Crystal	Space group	Functional	Highest polar longitudinal frequency [cm-1]
Mg$_{2}$SnS$_{4}$	Pnma, #62	r2SCAN	421
MgHgSi2As4	I-4	r2SCAN	403